DFT results

Within DFT-r2SCAN, the (130) face of C2Hf3N (Immm, No. 71) is found to have a surface energy per unit area of 1.77 J/m2.
Within r²SCAN+rVV10, the (01-15) face of BiPb2Se4Tl (R-3m, No. 166) is found to have a surface energy per unit area of 0.43 J/m2.
The (301) face of O44Sn23 (P2/m, No. 10) was studied in DFT-r2SCAN, where its surface energy per unit area equals 1.18 J/m2.
The (102) face of Al2CrMnN4 (I-4, No. 82) was studied in DFT-r2SCAN (remark: may be polar), where its surface energy per unit area equals 1.99 J/m2.